Calculated properties

Formula	Space group	Case	Functional	Result
CaTiP2O8	C2/m, No. 12	-	DFT-LDA	computed widest DOS gap near the Fermi level E$_{F}$ 2.334 eV; computed energy gap between occupied and unoccupied states 2.334 eV
Pd2CuAs	Fm-3m	neutral Cu-on-As antisite, 32-atom cell	PBEsol+DMFT	maximum PM-phase persistent d-shell moment 0.019 μ_B; max. d-shell μ$_{inst}$ 0.711 μ_B